Crystal	Space group	Functional	E$_{form}$ [eV per atom]
Y$_2$VPt$_3$	R-3m, rhombohedral	DFT-r2SCAN	-1.00